DFT results

| compound | space group | case | theory | V/N [A^3/atom] |
|---|---|---|---|---|
| rhombohedral ordered In0.4Ga0.6As0.4Sb0.6 | #160 | - | DFT (LDA) | 27.8 |
| Li3PTeSe3 | Cm | -0.75% biaxial strain in the (100) plane | BLYP | 26.1 |
| monoclinic SnHgS2 | #5 | - | TM | 23.2 |
| monoclinic Na2ZnSnSTe3 | #8 | - | DFT-PBEsol | 32.2 |
| tetragonal MoCr7 | #139 | (001) biaxial strain, ε = +2% | MACE-MPA-0 (machine-learned potential) | 12.8 |
| Mg4TeSe3 | P-43m | - | DFT-r2SCAN | 27.9 |
| Ga5P4As | R3m | - | DFT-HSE06 | 20.9 |
| orthorhombic ordered Ba0.5Sr0.5O2 | #38 | - | PBE0-1/3 | 19.2 |